Simulation summary

r2SCAN on HSE06 geometries predicts that the (S_O–Ca_Hf) defect complex in m-hafnium oxide (charge +1, spin 1/2, on the O site with 3 Hf at a mean 2.08 Å, about C1 symmetry, nucleus: O with 3 Hf at 2.04 to 2.13 Å, 2.62 Å from the atom with the most spin) (remark: this charge is never the stable one; in a test radical the isotropic part was over 25% off the all-electron value) has a ¹⁷O isotropic hyperfine coupling constant of -13.3 MHz and an anisotropic ¹⁷O hyperfine coupling constant b (A∥ = a + 2b) of -6.19 MHz.